First-principles data

r²SCAN with HSE06 band edges gives a copper interstitial defect (Cu<sub>i</sub>) in Mg<sub>2</sub>PN<sub>3</sub> (Cmc2<sub>1</sub>) a transition level above valence band (+2/+1) of 0.92 eV and a transition level below conduction band (+2/+1) of 4.14 eV.